We ran AM05 on monoclinic ordered Mg₀.₇₅Hg₀.₂₅S₀.₇₅Se₀.₂₅ (space group Cm, monoclinic) and found that its enthalpy of formation is -1.0 eV per atom.
We ran LDA on BaAsO3 (space group Fm-3m) and found that its enthalpy of formation is -2.3 eV per atom.
We ran r2SCAN on monoclinic yttrium hafnate (space group C2/m, monoclinic) and found that its enthalpy of formation is -3.8 eV per atom.
We ran PET-OMAD-S+D3(BJ) (machine-learned potential) on trigonal SiBiSe₃ (space group P3̄1m, trigonal) and found that its enthalpy of formation is -0.4 eV per atom.
We ran PBEsol on rhombohedral Mg₂GaBiO₆ (magnesium gallium bismuth oxide) (space group R3, rhombohedral) and found that its enthalpy of formation is -1.9 eV per atom.
When monoclinic Ti₂Ni₂Pd intermetallic (space group C2/m, monoclinic) is calculated with SOGGA11, the enthalpy of formation is -0.4 eV per atom.
When cubic Ca₆Pb₂NF (space group Fm3̄m, cubic) is calculated with LDA, the enthalpy of formation is -1.6 eV per atom.
When orthorhombic Zr₂PdSi₂ (zirconium palladium silicide) (space group Immm, orthorhombic) is calculated with LDA, the enthalpy of formation is -1.0 eV per atom.
When monoclinic ordered GeS₀.₈Te₀.₂ (space group C2/m, monoclinic) is calculated with HSE06, the enthalpy of formation is -0.1 eV per atom.
When Ge2SSeTe2 (space group P3m1) is calculated with rMS-RPBEl (remark: doubtful: it includes the strain energy of another functional's geometry), the enthalpy of formation is 0.1 eV per atom.
When tetragonal TiCu₃ intermetallic (space group P4/mmm, tetragonal) is calculated with r2SCAN (remark: doubtful), the enthalpy of formation is 0.1 eV per atom.
We ran r2SCAN+rVV10 on cubic Ba2BiTaO6 (space group Fm-3m) and found that its enthalpy of formation is -2.8 eV per atom.
We ran PBEsol+D3(BJ) on TlNaAg2Se2 (space group P-3m1) (remark: doubtful: it relaxed to a cell whose proportions differ from the given one's by over 8%) and found that its enthalpy of formation is -0.3 eV per atom.
When orthorhombic ordered TaAl₁.₅In₀.₅ (space group Fmmm, orthorhombic) is calculated with PBEsol, the enthalpy of formation is 0.1 eV per atom.
When orthorhombic Pb₂BeS₃ (lead beryllium sulfide) (space group Immm, orthorhombic) is calculated with HSE06 (remark: doubtful: it includes the strain energy of another functional's geometry), the enthalpy of formation is -0.4 eV per atom.
We ran HSE06 on trigonal Ag₂GeSTe₂ (space group P3m1, trigonal) and found that its enthalpy of formation is 0.0 eV per atom.
When orthorhombic FrCsRhF₅ (francium cesium rhodium fluoride) (space group Pmmm, orthorhombic) is calculated with LDA (remark: doubtful: it includes the strain energy of another functional's geometry), the enthalpy of formation is -2.4 eV per atom.
When orthorhombic TaNbGe (tantalum niobium germanide) (space group Fmmm, orthorhombic) is calculated with r2SCAN, the enthalpy of formation is -0.4 eV per atom.
We ran PBEsol on trigonal strontium arsenide (space group P3̄m1, trigonal) and found that its enthalpy of formation is -1.1 eV per atom. Measurements on Sr3As2 (phase not stated) find a formation enthalpy of -147.3 kcal/mol (298 K).
We ran HSE06 on cubic LiScCuAl intermetallic (space group F4̄3m, cubic) and found that its enthalpy of formation is -0.4 eV per atom.
We ran MACE-MPA-0 (machine-learned potential) on CaGa2As2O7 (space group R32) and found that its enthalpy of formation is -2.0 eV per atom.
We ran r2SCAN+SOC on RhPt5 (space group C2/m) and found that its enthalpy of formation is 0.0 eV per atom.
We ran SevenNet-l3i5 (machine-learned potential) on trigonal Cu₃AuInSn intermetallic (space group P3m1, trigonal) and found that its enthalpy of formation is 0.0 eV per atom.
We ran PBEsol on monoclinic Zr₄Co₄ZnAg intermetallic (space group C2/m, monoclinic) and found that its enthalpy of formation is -0.3 eV per atom.